Computed values

When ZnSrPF(114) surface (P4/nmm) is calculated with DFT-r2SCAN, the specific surface energy is 0.8 J/m^2.